First-principles data

Compound  Space group  System  Theory  Result  expt.
2H-SiC  P63mc  +2.4% biaxial strain in the (11-20) plane  HSE06  calculated smallest direct gap 5.114 eV  unstrained SiC (3C, F-43m): smallest direct gap = 5.8 eV (X5v-X1c critical point transition, assigned with band calculation, reflectivity)
Ag3SO4F  P-43m  -  PBEsol  mean electron effective mass 0.41 electron masses  -